With LDA, we obtain for Nb2Mg3 (R-3m, No. 166) a volume per atom of 18.8 Å³/atom.